First-principles data

an isolated Mo adatom on Cu(100) with 0.25 ML of Mo substituted into the surface layer was studied in transition-state theory on PBEsol (remark: not checked against measurements; a lower route may have been missed; the added element's arrangement is assumed; the prefactor is assumed, and may be tenfold off), where its surface exchange rate per path for the adatom at 25 °C equals 4.7e+07 s⁻¹, its surface exchange rate per path for the adatom at 100 °C equals 5e+08 s⁻¹, its surface exchange rate per path for the adatom at 250 °C equals 7.5e+09 s⁻¹ and its surface exchange rate per path for the adatom at 400 °C equals 3.4e+10 s⁻¹. an isolated Co adatom on one Ag layer pseudomorphic with Mo(110) was studied in transition-state theory on r2SCAN+rVV10 (remark: not checked against measurements; the clean slab's structure differs between functionals; the added element's arrangement is assumed; the prefactor is assumed, and may be tenfold off), where its surface exchange rate per path for the adatom at 25 °C equals 0.0057 s⁻¹, its surface exchange rate per path for the adatom at 100 °C equals 5.0 s⁻¹, its surface exchange rate per path for the adatom at 250 °C equals 11000 s⁻¹ and its surface exchange rate per path for the adatom at 400 °C equals 820000 s⁻¹. Within transition-state theory on PBEsol with r2SCAN+rVV10's prefactor, a lone W adatom on an In-doped W(110) surface (1/4 of top-layer sites substituted) (remark: not checked against measurements; the adatom is metastable, as it's lower once it enters or rearranges the surface; the added element's arrangement is assumed; the prefactor is assumed, and may be tenfold off) is found to have a surface exchange rate per path for the adatom at 25 °C of 1.9e-31 s⁻¹, a surface exchange rate per path for the adatom at 100 °C of 1e-22 s⁻¹, a surface exchange rate per path for the adatom at 250 °C of 9.6e-13 s⁻¹ and a surface exchange rate per path for the adatom at 400 °C of 3.2e-07 s⁻¹. Within transition-state theory on PBEsol, a single Mo adatom on two layers of pseudomorphic Cu on Rh(111) (remark: not checked against measurements; the adatom is metastable, as it's lower once it enters or rearranges the surface; functionals disagree on its spin; the added element's arrangement is assumed; the prefactor is assumed, and may be tenfold off) is found to have a surface exchange rate per path for the adatom at 25 °C of 9e+07 s⁻¹, a surface exchange rate per path for the adatom at 100 °C of 8.6e+08 s⁻¹, a surface exchange rate per path for the adatom at 250 °C of 1.1e+10 s⁻¹ and a surface exchange rate per path for the adatom at 400 °C of 4.8e+10 s⁻¹. a single Cu adatom on Ta(110) with Zn in a quarter of its top layer was studied in transition-state theory on r2SCAN+rVV10 (remark: not checked against measurements; the added element's arrangement is assumed; the prefactor is assumed, and may be tenfold off), where its surface exchange rate per path for the adatom at 25 °C equals 0.0058 s⁻¹, its surface exchange rate per path for the adatom at 100 °C equals 5.2 s⁻¹, its surface exchange rate per path for the adatom at 250 °C equals 12000 s⁻¹ and its surface exchange rate per path for the adatom at 400 °C equals 890000 s⁻¹. an isolated Ir adatom on 1 ML pseudomorphic Cu/Ir(111) was studied in transition-state theory on PBEsol with r2SCAN+rVV10's prefactor (remark: not checked against measurements; the added element's arrangement is assumed; the prefactor is assumed, and may be tenfold off), where its surface exchange rate per path for the adatom at 25 °C equals 4.7e+09 s⁻¹, its surface exchange rate per path for the adatom at 100 °C equals 1.6e+10 s⁻¹ and its surface exchange rate per path for the adatom at 250 °C equals 6.7e+10 s⁻¹. a single Mo adatom on Co(0001) with Ti in a quarter of its top layer was studied in transition-state theory on r2SCAN+rVV10 with RPBE's prefactor (remark: not checked against measurements; the added element's arrangement is assumed; the prefactor is assumed, and may be tenfold off), where its surface exchange rate per path for the adatom at 25 °C equals 1.9e-14 s⁻¹, its surface exchange rate per path for the adatom at 100 °C equals 3.9e-09 s⁻¹, its surface exchange rate per path for the adatom at 250 °C equals 0.0045 s⁻¹ and its surface exchange rate per path for the adatom at 400 °C equals 10 s⁻¹. Within transition-state theory on r2SCAN+rVV10 with PBEsol's prefactor, a single Cu adatom on Ru(0001) with Bi in a quarter of its top layer (remark: not checked against measurements; the slab's magnetism may be an artefact; the clean slab's structure differs between functionals; the added element's arrangement is assumed; the prefactor is assumed, and may be tenfold off) is found to have a surface exchange rate per path for the adatom at 25 °C of 5.8 s⁻¹, a surface exchange rate per path for the adatom at 100 °C of 1400 s⁻¹, a surface exchange rate per path for the adatom at 250 °C of 740000 s⁻¹ and a surface exchange rate per path for the adatom at 400 °C of 2.4e+07 s⁻¹. Within transition-state theory on PBEsol, a single Ru adatom on Ti(0001) under 3% of biaxial tension (remark: not checked against measurements; the prefactor is assumed, and may be tenfold off) is found to have a surface exchange rate per path for the adatom at 25 °C of 0.11 s⁻¹, a surface exchange rate per path for the adatom at 100 °C of 54 s⁻¹, a surface exchange rate per path for the adatom at 250 °C of 62000 s⁻¹ and a surface exchange rate per path for the adatom at 400 °C of 3e+06 s⁻¹. a lone Al adatom on an Ge-doped Al(111) surface (1/4 of top-layer sites substituted) was studied in transition-state theory on RPBE with r2SCAN+rVV10's prefactor (remark: not checked against measurements; the added element's arrangement is assumed; the prefactor is assumed, and may be tenfold off), where its surface exchange rate per path for the adatom at 25 °C equals 5.2e+09 s⁻¹, its surface exchange rate per path for the adatom at 100 °C equals 2e+10 s⁻¹ and its surface exchange rate per path for the adatom at 250 °C equals 8.9e+10 s⁻¹.